Sc₃Rh₂Ag (P4/mmm) was studied in r2SCAN+D3(BJ)-ATM, where its mean atomic volume equals 17.5 A^3/atom.

Within r2SCAN+SOC, RuIn₂ (P4/mmm) is found to have a D(E) averaged from about 0.4 eV below to about 0.4 eV above E_F of 0.449 states/eV per atom.

A slab model of the (100) surface of SrMg₂Ag₄ (thickness t ≈ 11 Å (ordered-cell indices), Pd substitution at the outermost Ag sites) was studied in GGA-PBEsol (remark: doubtful), where its D(E) averaged from about 0.2 eV below to about 0.2 eV above E_F equals 0.367 states/eV per atom.

Within r²SCAN, a neutral Cu vacancy in Sr3Cu2Fe2As4 (P-3m1) (33-atom cell) is found to have a D(E) averaged from about 0.4 eV below to about 0.4 eV above E_F of 0.406 states/eV per atom, a spin polarization near E_F of -18.44 %, a net μ_spin per cell of 20.93 μB and a highest spin moment of any atom of 3.271 μB.

A sheet of GeI2 (P63mc) (4 layers) was studied in rVV10, where its electron affinity χ equals 4.07 eV.

Within GGA-PBEsol, TaTi₂Ni₃Al₁₈ (C2) is found to have a D(E) averaged from about 0.4 eV below to about 0.4 eV above E_F of 0.394 states/eV per atom and a formation energy referenced to the C2 phases of TiNiAl₆ and TaNiAl₆ of 0.441 meV atom⁻¹.

Within r2SCAN+rVV10+SOC, the neutral V_Sc defect (site 1 of 2) in Sc₃AsTe₂ (C2/c) (36-atom supercell) is found to have a D(E) averaged from about 0.4 eV below to about 0.4 eV above E_F of 0.487 states/eV per atom.

Within HSE, Y₂MnSe₃S (R-3m) is found to have a highest spin moment of any atom of 4.475 μB.

Within r²SCAN, a neutral La-on-Al antisite (4-fold site) in LaPd2Al2 (P4/nmm) (30-atom cell) is found to have an average outward relaxation of the first-neighbor shell around the defect of 0.202 angstrom and a maximum host-atom displacement of 0.222 angstrom.

Within HISS, the (001) surface plane of HfFe₄Ge₆ (I-42m) (film thickness 13.0 Å) is found to have an ionisation energy of 5.38 eV.

The (010) surface plane of Bi₃AsTe₃ (P2₁/m) (film thickness 4.3 Å) was studied in r²SCAN, where its electron affinity χ equals 4.33 eV.

β1-Cu₃Al was studied in r²SCAN, where its cell parameter a equals 5.781 angstrom. When it is measured, a = 5.84 Å (DO_3).

A neutral O vacancy (next to 3 Bi and 1 Pb) in PbBiO2F (P21/m) (30-atom cell) was studied in GGA-PBEsol, where its theoretical largest gap near E_F equals 1.072 eV and its theoretical electronic gap between occupied and empty levels equals 1.072 eV.

The neutral Ge_Fe defect (site 2 of 2) in Fe₆GaGe (P-6m2) (relative to the pure elements, supercell of 24 atoms) was studied in HSE (remark: doubtful: it includes the strain energy of another functional's geometry), where its ΔE_f equals 0.61 eV.

indium monoarsenide (P4₂/mnm) was studied in r²SCAN, where its enthalpy of formation equals -0.32 eV per atom. In experiments on InAs (F-43m), the formation enthalpy is -58.6 kJ/mol (298 K).

The (10-11) surface plane of La₂Pd₆Sn (P-3m1) (film thickness 7.7 Å) was studied in GGA-PBEsol, where its D(E) averaged from about 0.2 eV below to about 0.2 eV above E_F equals 0.421 states/eV per atom.

Within r²SCAN, Fe₂Pd₅Au (Pbam) is found to have a D(E) averaged from about 0.4 eV below to about 0.4 eV above E_F of 0.715 states/eV per atom, a spin polarization near E_F of -56.85 % and a highest spin moment of any atom of 3.593 μB.

Within HSE, the (10-11) surface plane of Rh₂AgSn₄ (R-3m) (film thickness 3.6 Å) is found to have a work function φ of 4.25 eV.

NbNiSn (P6₃/mmc) was studied in GGA-PBEsol, where its D(E) averaged from about 0.4 eV below to about 0.4 eV above E_F equals 0.861 states/eV per atom.

Within HSE, the Ni_Al defect (5-fold site) in La₂Ag₂Al₃ (C2/m) (1 out of 12) is found to have a substitution energy of 0.50 eV.

The Mg_Bi defect (5-fold site) in SrPd₂Bi₂ (P-1) (1 out of 12) was studied in r²SCAN, where its D(E) averaged from about 0.4 eV below to about 0.4 eV above E_F equals 0.454 states/eV per atom.

Ca substituting for Sr in SrPd4Ag (F-43m) (1 in 4) was studied in r2SCAN+SOC, where its substitution energy equals -0.28 eV.

The (101) surface plane of V₅S₄ (I4/m) (film thickness 8.8 Å) was studied in GGA-PBEsol, where its D(E) averaged from about 0.2 eV below to about 0.2 eV above E_F equals 0.739 states/eV per atom.

Within MS0, YAg₂Al (Fm-3m) (remark: doubtful: it includes the strain energy of another functional's geometry) is found to have an enthalpy of formation of -0.44 eV per atom.

The (001) surface of CuPtBiS3 (P212121) (12.5 Å film) was studied in HSE, where its surface energy γ equals 0.25 J/m^2.

The Te_S defect (next to 2 Mo and 1 V) in ZrMo₂VS₈ (Pmm2) (1 out of 16) was studied in rVV10, where its substitution energy equals 0.99 eV.

Sc₂ZrCoCu₂Al₃ (Amm2) was studied in SG4, where its mean atomic volume equals 16.1 A^3/atom.

The neutral Hᵢ defect in Ge₂Si₅C (Amm2) (relative to the pure elements, supercell of 32 atoms) was studied in HSE (remark: doubtful: it includes the strain energy of another functional's geometry), where its ΔE_f equals -0.77 eV.

The (10-10) surface plane of Mg₃Y₃IrPt₂ (P-62m) (film thickness 12.6 Å) was studied in SG4 (remark: doubtful: it includes the strain energy of another functional's geometry), where its surface energy γ equals 1.31 J/m^2.

Within GGA-PBEsol, the (001) surface plane of Sc₂NO (C2/c) (film thickness 6.7 Å) is found to have a D(E) averaged from about 0.2 eV below to about 0.2 eV above E_F of 0.287 states/eV per atom.

Within GGA-PBEsol, MgCd₂ZnTe₄ (Cm) is found to have a mean atomic volume of 32.4 A^3/atom.

A freestanding sheet of Ag₂RhCl₆ (R-3) (1 layer thick) was studied in BEEF-vdW (remark: doubtful: it includes the strain energy of another functional's geometry), where its enthalpy of formation equals -0.55 eV per atom.